Computed values

According to r2SCAN+rVV10, Zr_B in free-standing monolayer h-BN (remark: the conduction band edge is a weakly bound state; such values missed their lab check) has a donor level (1+/0) below E_c of 3.65 eV.

At the HSE06 (relaxed in HSE06) level, an O vacancy in amorphous InGaZnO4 (cooled at 270 K/ps) (168-atom sample no. 8) (remark: a learned potential made the glass; not checked against measurements; the RPA puts such levels lower in energy) shows a thermodynamic (+2/0) level measured downwards from the conduction band minimum, with the site optimized separately for each charge state of 0.06 eV.